{"compound": "wurtzite-type Ga₀.₆₇Sc₀.₃₃N(0001) capacitor with Rh-terminated RhAl(001) electrodes at zero bias", "system": "8 cation layers, chemically ordered alloy with zigzag chains of the minority cation, CsCl-structured RhAl strained to fit the film, sharp single-domain model, layers numbered in the direction of the polarization", "method": "r²SCAN+rVV10", "remark": "not checked against measurements", "mean Bader charge per cation in cation plane 7 [e]": 1.69, "mean Bader charge per cation in cation plane 8 [e]": 1.48}
{"compound": "a shorted capacitor of tetragonal (P4mm) BaTiO3 (001) on SrO-ended SrRuO3(001) and under Al(001)", "system": "17 cation planes thick, ending in TiO2, cubic perovskite SrRuO3 and fcc Al strained to fit the film, abrupt single-domain model, polarized away from the top interface, reached by spontaneous reversal from the opposite polarity, planes counted from the interface that the polarization points away from", "method": "r²SCAN+rVV10", "remark": "not checked against measurements; an electrode reconstructed", "mean Bader charge per cation in cation plane 7 [e]": 2.28, "mean Bader charge per cation in cation plane 8 [e]": 1.56, "mean Bader charge per cation in cation plane 9 [e]": 2.28, "mean Bader charge per cation in cation plane 10 [e]": 1.56, "mean Bader charge per cation in cation plane 11 [e]": 2.28, "mean Bader charge per cation in cation plane 12 [e]": 1.56}
{"compound": "a shorted capacitor of tetragonal (P4mm) PbTiO3 (001) between O-ended IrO2(110) electrodes", "system": "11 cation planes thick, ending in PbO, rutile IrO2 strained to fit the film, single domain, planes counted from the interface that the polarization points away from", "method": "r²SCAN+rVV10", "remark": "not checked against measurements; an electrode reconstructed; an interface reacted", "mean Bader charge per cation in cation plane 7 [e]": 1.43, "mean Bader charge per cation in cation plane 8 [e]": 2.28, "mean Bader charge per cation in cation plane 9 [e]": 1.43, "mean Bader charge per cation in cation plane 10 [e]": 2.28, "mean Bader charge per cation in cation plane 11 [e]": 1.31}
{"compound": "shorted capacitor of wurtzite AlN (0001) on Pt(111) and under Ti-ended TiN(111)", "system": "8 cation planes thick, fcc Pt and rock-salt TiN strained to fit the film, abrupt single-domain model, polarized away from the top interface, planes counted from the interface that the polarization points away from", "method": "r²SCAN+rVV10", "remark": "not checked against measurements", "mean Bader charge per cation in cation plane 7 [e]": 2.40, "mean Bader charge per cation in cation plane 8 [e]": 2.35}
{"compound": "short-circuited V(111)/wurtzite AlN(0001)/V(111) capacitor", "system": "8 cation planes thick, bcc V strained to fit the film, abrupt single-domain model, planes counted from the interface that the polarization points away from", "method": "r²SCAN+rVV10", "remark": "not checked against measurements; an electrode reconstructed", "mean Bader charge per cation in cation plane 7 [e]": 2.40, "mean Bader charge per cation in cation plane 8 [e]": 1.94}
{"compound": "short-circuited Mo(110)/wurtzite Al₀.₆₇Sc₀.₃₃N(0001)/Mo(110) capacitor", "system": "8 cation planes thick, ordered alloy with zigzag chains of the rarer cation, bcc Mo strained to fit the film, single domain, with 1/3 F added for each outermost cation at its top interface, polarized toward the top interface, planes counted from the interface that the polarization points away from", "method": "r²SCAN+rVV10", "remark": "not checked against measurements", "mean Bader charge per cation in cation plane 7 [e]": 2.22, "mean Bader charge per cation in cation plane 8 [e]": 2.07}
{"compound": "short-circuited capacitor of tetragonal P4mm KNbO₃(001) with Co-terminated CoAl(001) electrodes", "system": "16 cation planes thick, ending in NbO2 below and KO above, CsCl-type CoAl strained to fit the film, abrupt single-domain model, polarized toward the top interface, reached by spontaneous reversal from the opposite polarity, planes counted from the interface that the polarization points away from", "method": "r²SCAN+rVV10", "remark": "not checked against measurements", "mean Bader charge per cation in cation plane 7 [e]": 2.86, "mean Bader charge per cation in cation plane 8 [e]": 0.83, "mean Bader charge per cation in cation plane 9 [e]": 2.86, "mean Bader charge per cation in cation plane 10 [e]": 0.83, "mean Bader charge per cation in cation plane 11 [e]": 2.86, "mean Bader charge per cation in cation plane 12 [e]": 0.83}
{"compound": "ferroelectric Pca2_1 Hf₀.₅Zr₀.₅O₂(001) film sandwiched between Mo(110) electrodes under short-circuit conditions", "system": "8 cation planes thick, ordered alloy, bcc Mo strained to fit the film, abrupt single-domain model, polarization counted from cubic fluorite, with Hf in place of all the outermost cations at its top interface, polarized toward the top interface, planes counted from the interface that the polarization points away from", "method": "r²SCAN+rVV10", "remark": "not checked against measurements", "mean Bader charge per cation in cation plane 7 [e]": 2.67, "mean Bader charge per cation in cation plane 8 [e]": 2.27}
{"compound": "ferroelectric Pca2_1 Hf₀.₅Zr₀.₅O₂(001) film sandwiched between W(110) electrodes under short-circuit conditions", "system": "8 cation planes thick, ordered alloy, bcc W strained to fit the film, abrupt single-domain model, polarization counted from cubic fluorite, with Mo in place of all the outermost cations and 1 O added for each outermost cation at its top interface, polarized toward the top interface, planes counted from the interface that the polarization points away from", "method": "r²SCAN+rVV10", "remark": "not checked against measurements", "mean Bader charge per cation in cation plane 7 [e]": 2.65, "mean Bader charge per cation in cation plane 8 [e]": 1.84}
{"compound": "tetragonal BaTiO₃(001) thin film (space group P4mm) with aluminum (001) top and bottom electrodes shorted together", "system": "17 cation planes thick, ending in BaO, fcc Al strained to fit the film, started as one domain, polarity named as it started, planes counted from the interface that the polarization points away from", "method": "r²SCAN+rVV10", "remark": "not checked against measurements; the film split into two opposed domains, so its polarization and field are only means; an electrode reconstructed", "mean Bader charge per cation in cation plane 7 [e]": 1.56, "mean Bader charge per cation in cation plane 8 [e]": 2.26, "mean Bader charge per cation in cation plane 9 [e]": 1.55, "mean Bader charge per cation in cation plane 10 [e]": 2.25, "mean Bader charge per cation in cation plane 11 [e]": 1.55, "mean Bader charge per cation in cation plane 12 [e]": 2.25}
{"compound": "tetragonal BaTiO₃(001) thin film (space group P4mm) with platinum (001) top and bottom electrodes shorted together", "system": "film of 25 cation planes ending in BaO, fcc Pt taking the film's in-plane lattice, abrupt single-domain model, planes indexed from the interface with negative polarization bound charge", "method": "r²SCAN+rVV10", "remark": "not checked against measurements", "mean Bader charge per cation in cation plane 7 [e]": 1.56, "mean Bader charge per cation in cation plane 8 [e]": 2.28, "mean Bader charge per cation in cation plane 9 [e]": 1.56, "mean Bader charge per cation in cation plane 10 [e]": 2.28, "mean Bader charge per cation in cation plane 11 [e]": 1.56, "mean Bader charge per cation in cation plane 12 [e]": 2.28}
{"compound": "a shorted capacitor of polar (Pca21) HfO2 (001) between Mo(110) electrodes", "system": "8 cation planes thick, bcc Mo strained to fit the film, abrupt single-domain model, polarization counted from cubic fluorite, with 1/2 O removed for each outermost cation at its top interface, polarized away from the top interface, planes counted from the interface that the polarization points away from", "method": "r²SCAN+rVV10", "remark": "not checked against measurements", "mean Bader charge per cation in cation plane 7 [e]": 2.65, "mean Bader charge per cation in cation plane 8 [e]": 2.29}